Simulation summary

compound & symmetry & system & functional & remark & result \\
\hline
CuMnVO4 & No. 63 & - & r2SCAN+U with the gap of HSE06, with independent particles & - & film's extinction coefficient k at 365 nm 0.75; film's refractive index n at 365 nm 2.69 \\
Ti2VC3 & Immm & - & isotropic Eliashberg theory in PBEsol & - & superconducting temperature by isotropic Eliashberg theory 2.5 K \\
Ni7O8 & Fm-3m & temperature: 300 & r2SCAN+U & without scattering by spins & lattice thermal conductivity in its best direction at 300 K by the Boltzmann equation in r2SCAN+U 17.46 W/(m K); mean lattice thermal conductivity with one isotope of each element at 300 K by the Boltzmann equation in r2SCAN+U 17.78 W/(m K); lattice thermal conductivity along a at 300 K by the Boltzmann equation in r2SCAN+U 17.46 W/(m K); lattice thermal conductivity along b at 300 K by the Boltzmann equation in r2SCAN+U 17.46 W/(m K); lattice thermal conductivity along c at 300 K by the Boltzmann equation in r2SCAN+U 17.46 W/(m K) \\
MoFe2 Laves phase & - & (10-11) face & r2SCAN meta-GGA & - & surface energy 2.7 J/m2 \\
NbMo6 & R-3m & (10-17) surface & r2SCAN meta-GGA & - & surface energy 3.0 J/m2 \\
MgZnS2 & No. 33 & carriers: electrons & a model fitted to full electron-phonon transport (PBEsol, on bands fitted to HSE06's) & - & peak power factor with electrons 3.6 μW/(cm K²) \\
CdZn3S4 & P-43m & - & r2SCAN meta-GGA & - & electronic permittivity by r2SCAN 5.46 \\
InAlO3 & No. 194 & - & HSEsol & without LO-TO splitting & top optical phonon 804 cm-1 \\
Be2SnSiAs4 & I-4 & - & perturbation theory (r2SCAN) & - & electronic permittivity, as AMSET was given it 10.6 \\
NaInTe2 & No. 122 & - & r2SCAN, of the electrons alone, at long wavelengths & - & birefringence 0.018; refractive index 2.393 \\
Mg2Cd3TeS4 & Cmc21 & - & r2SCAN meta-GGA & - & shear modulus 18 GPa; Young's modulus 48 GPa \\
Ba3ZrRu2O9 & No. 194 & (11-20) face & r2SCAN meta-GGA & - & surface energy 1.4 J/m2 \\